DFT results

| Crystal | Space group | Method | Calculated Eg [eV] |
|---|---|---|---|
| Ta3S4 | P63/mmc | r²SCAN+rVV10 | 0.0 |